NdHI₂ (space group No. 160) (at the lattice parameters of LaHI₂) was studied in LDA+U, where its total magnetic moment per atom equals 0.75 μB per atom. Within DFT-PBEsol, TaLiO₃ (space group No. 167) (shear strain of +2.25% between the [0001] and [1-100] directions) is found to have a total energy per atom referenced to zero strain of 1.890 meV per atom and a shear stress of 2.539 GPa. Within DFT-r2SCAN, In₂Ir (space group No. 70) (under biaxial strain of +1.5% in the (001) plane) is found to have a density of states within about 0.4 eV of the Fermi energy of 0.514 states/eV per atom, a total energy per atom referenced to zero strain of 5.750 meV per atom and a mean in-plane stress σ_∥ (positive = tensile) of 2.988 GPa. KSbSeTe (space group No. 160) was studied in DFT (LDA), where its calculated minimum direct energy gap equals 1.320 eV. Ta7Mo (space group I4/mmm) was studied in OFR2, where its density of states within about 0.2 eV of the Fermi energy equals 1.223 states/eV per atom. Within HSE03, FeSbO4 (space group I41md) (-2.4% biaxial strain in the (001) plane) is found to have a total magnetic moment per atom of 0.00 μB per atom. MnLiKO₂ (space group No. 12) (ferromagnetic (010) sheets with alternating magnetization) was studied in DFT-r2SCAN, where its largest atomic spin magnetic moment equals 4.360 μ_B and its energy referenced to the solution from a ferromagnetic initial guess equals -0.11 meV per Mn atom. CoFe₂Ge (space group No. 216) was studied in PBEsol+DMFT, where its largest long-lived d-shell local moment in the paramagnetic state equals 2.467 μ_B and its maximum instantaneous local moment of a d shell equals 2.689 μ_B. Within PET-OMat-S (machine-learned potential), Mo2WRu4Co (space group C2/m) is found to have an average volume per atom of 14.2 Å^3/atom. Co5Pd3 (space group R3m) (at 10 GPa) was studied in OFR2, where its density of states within about 0.2 eV of the Fermi energy equals 0.975 states/eV per atom, its spin polarization near the Fermi level equals -66.14 % and its largest atomic spin magnetic moment equals 1.959 μ_B. Mn₇Ge (space group No. 225) was studied in PET-OMat-S (machine-learned potential), where its bulk modulus B equals 62 GPa. CrFeSi2 (space group Fm-3m) was studied in PET-OMat-S (machine-learned potential), where its average volume per atom equals 11.3 Å^3/atom. V6AlSn (space group P-3) was studied in DFT-r2SCAN, where its density of states within about 0.4 eV of the Fermi energy equals 1.217 states/eV per atom and its total-energy difference E − E(ordered Pm-3) equals -21.51 meV per atom. Within DFT-PBEsol, NiSr₃Sb₂O₉ (space group No. 164) is found to have an average volume per atom of 12.6 Å^3/atom. Within PBEsol+U, NiO (space group No. 166) (uniaxially strained by +1.5% along [1-100], zero transverse strain) (remark: doubtful) is found to have a conduction-band effective mass of 1.12 mₑ. IrN₂ (space group No. 14) was studied in DFT-HSE06, where its a equals 4.817 Å, its b-axis length equals 4.885 Å, its c lattice constant equals 4.858 Å, its crystal density equals 13.45 g/cm^3, its average nearest-neighbor distance equals 1.620 Å and its angle between the a and c axes of the conventional cell equals 107.9 deg. In₂PdF₅ (space group No. 123) was studied in DFT-r2SCAN, where its average volume per atom equals 18.7 Å^3/atom. SnGd₄PTe₂ (space group No. 74) (C2/m chemical order, 62% hetero-pairs) was studied in DFT-PBEsol, where its crystal density equals 7.745 g/cm^3, its average nearest-neighbor distance equals 3.007 Å, its a equals 8.557 Å, its b-axis length equals 12.11 Å and its c lattice constant equals 8.557 Å. Within PBEsol+DMFT, Ni₂MnRhSe₈ (space group No. 12) (remark: not the ground state) is found to have a largest long-lived d-shell local moment in the paramagnetic state of 3.147 μ_B, a maximum instantaneous local moment of a d shell of 3.390 μ_B and a mass enhancement m*/m of 1.755. Within DFT-HSE06, SnTi₂PbO₆ (space group No. 38) is found to have a calculated minimum direct energy gap of 2.598 eV. Within PET-OMat-S (machine-learned potential), CoV₃ (space group No. 194) is found to have a heat of formation of 0.09 eV per atom. Within optB88-vdW, SnInAu₂ (space group No. 160) is found to have a calculated electronic band gap of 0.00 eV. Within HSE12s, Zn₂HgMgTeSe₃ (space group No. 8) (under biaxial strain of +3% in the (001) plane) is found to have a calculated electronic band gap of 1.80 eV. Within DFT-r2SCAN, Mg₆YLu (space group No. 123) is found to have a crystal density of 3.439 g/cm^3, an average nearest-neighbor distance of 3.254 Å, an a of 4.625 Å, a c lattice constant of 9.248 Å and a Mg-site bond length averaged over the 12 nearest neighbours of 3.270 Å. Al₄CuScGe₂ (space group No. 166) (shear strain of +3.6% between the [0001] and [11-20] directions) was studied in AM05, where its calculated electronic band gap equals 0.00 eV. Zr2Si (space group I4/mcm) (-0.75% uniaxial strain along [001]) was studied in DFT (LDA), where its density of states within about 0.2 eV of the Fermi energy equals 0.524 states/eV per atom. Al₅P₂Bi₃ (space group No. 44) (at the lattice parameters of Al₅P₂Sb₃) was studied in DFT-HSE06, where its calculated minimum direct energy gap equals 0.358 eV. Within DFT (LDA), Pd₂Co (space group No. 139) is found to have a calculated electronic band gap of 0.00 eV. Ni₂RuW₂Si₄ (space group No. 156) was studied in DFT-r2SCAN, where its heat of formation equals -0.08 eV per atom. Within SevenNet-0 (machine-learned potential), Ag₃V (space group No. 194) (remark: without LO-TO splitting) is found to have a highest optical phonon frequency at Γ of 218 1/cm. Within rVV10, C₆F₈O₄ (space group No. 2) ([100] axis strained uniaxially by +3%) is found to have an average volume per atom of 12.1 Å^3/atom. Within PBEsol+DMFT, Zr2PdAu3Al2 (space group P3m1) is found to have a largest long-lived d-shell local moment in the paramagnetic state of 0.021 μ_B, a maximum instantaneous local moment of a d shell of 0.753 μ_B and a mass enhancement m*/m of 1.003.